Computed values

crystal; symmetry; method; volume [Å³ per atom]
orthorhombic Sn3PbSe8; Cmmm; PET-OMat-S (machine-learned potential); 29.7
orthorhombic ordered Hf0.25Ti0.75O2; Immm; PBE; 11.2